Computed values

With HSE06, we obtain for interstitial O near the interface of SiO2 on the polar faces of Al0.25Ga0.75N (0.3 Å into the amorphous SiO2 from interface 2, the N face, (000-1), of Al0.25Ga0.75N against SiO2, bonded to 1 Ga + 1 O + 1 Si at charge +2, bonded to 1 Ga + 1 Si at charge -2) (remark: one site in one model; a metastable level; not converged with the cell's size; an unsure charge correction; its depth differs with its charge; this method missed its lab check) a Fermi level position above the Al0.25Ga0.75N VBM where the stable charge state changes between -1 and -2 of 1.02 eV, a conduction band minimum of Al0.25Ga0.75N minus the (-1/-2) charge transition level of 2.70 eV, a (-1/-2) charge transition level above the VBM of amorphous SiO2 of 1.88 eV and an E_c − E(-1/-2), amorphous SiO2 of 5.60 eV.